DFT results

crystal, symmetry, system, method, surface energy σ [J m⁻²]
(001) orthorhombic Sn₂In₃Ca₃ surface, "Cmcm, no. 63", 16.3-Å-thick slab, GGA-PBEsol, 0.60